DFT results

Calculations on Ti adatom on freestanding perfect graphene, biaxially stretched by 6% with HSE06+rVV10 on r2SCAN+rVV10 geometries (remark: not checked against measurements) yield a barrier to pass through the sheet from where it lands of 4.64 eV.

With RPBE on r2SCAN+rVV10 geometries, we obtain for one Pd atom on free-standing pristine monolayer 1H-MoS2, at 6% biaxial tension (remark: not checked against measurements; assumes that the spin changes freely) a barrier to pass through the sheet from where it lands of 2.65 eV.

Calculations on one Hf atom on free-standing monolayer 1T-SnS2 with two S vacancies, one in each face and as close as they can be with rev-vdW-DF2 on r2SCAN+rVV10 geometries (remark: not checked against measurements; a trap on the path costs more to leave) yield a barrier to pass through the sheet from where it lands of 1.40 eV.

Calculations on W adatom on a free-standing 1H-MoS2 monolayer with two neighbouring V_S2 column vacancies, top and bottom S missing in each with HSE06+rVV10 on r2SCAN+rVV10 geometries (remark: not checked against measurements; leaving the opening costs more) yield a barrier to pass through the sheet from where it lands of 1.67 eV and a barrier to pass through the sheet from its deepest site of 2.03 eV.

With rev-vdW-DF2 on r2SCAN+rVV10 geometries, we obtain for isolated Rh atom on a suspended pristine GaS monolayer (remark: not checked against measurements; may not be converged; a trap on the path costs more to leave) a barrier to pass through the sheet from where it lands of 0.14 eV.

With RPBE on r2SCAN+rVV10 geometries, we obtain for one vanadium atom on an unsupported 1T-phase HfS2 monolayer with one sulfur vacancy on the upper side (remark: not checked against measurements; assumes that the spin changes freely) a barrier to pass through the sheet from where it lands (from above) of 2.19 eV and a barrier to pass through the sheet from where it lands (from below) of 2.74 eV.

With HSE06+rVV10 on r2SCAN+rVV10 geometries, we obtain for one Pd atom on free-standing pristine monolayer h-BN, at 2% biaxial tension (remark: not checked against measurements) a barrier to pass through the sheet from where it lands of 7.30 eV.

With r2SCAN+rVV10, we obtain for one Mg atom on a free-standing h-BN monolayer with a four-atom vacancy (one B atom plus its three nearest neighbors removed) (remark: not checked against measurements; assumes that the spin changes freely) a barrier to pass through the sheet from where it lands of 0.48 eV.